Simulation summary

near-interfacial V_In defect with one H atom added, a-HfO2 on a-In2O3, d_int = 3.0 Å (in a-In2O3, from interface #1) | HISS (remark: one site in one model; a metastable level in HSE06; includes a wider rearrangement of the stack; the same calculation in HSE06 missed its lab check) | thermodynamic transition level ε(+1/0) relative to the valence band maximum of amorphous In2O3 1.09 eV | thermodynamic transition level ε(0/-1) relative to the valence band maximum of amorphous In2O3 1.38 eV